Simulation summary

Ti4WC4 in I4/m by optB88-vdW+SOC => density of electronic states g(E) within roughly 0.2 eV on either side of the Fermi level 0.432 states/eV per atom
titanium monosulfide in P-6m2 by optB88-vdW => density of electronic states g(E) within roughly 0.2 eV on either side of the Fermi level 0.220 states/eV per atom, ⟨vF⟩ 2.132 10⁵ m/s